r2SCAN, intrinsic part, bands filled at 300 K run on protactinium germanide Pa₃Ge₂ (space group P4/mbm) finished: σSH (r2SCAN) = 15 ħ/e S/cm, σSH (r2SCAN, spin ∥ spin current) = 139 ħ/e S/cm
r2SCAN, intrinsic part, bands filled at 300 K run on PtSbSe (space group P2₁3) finished: σSH (r2SCAN) = -218 ħ/e S/cm, σSH (r2SCAN, spin ∥ spin current) = 197 ħ/e S/cm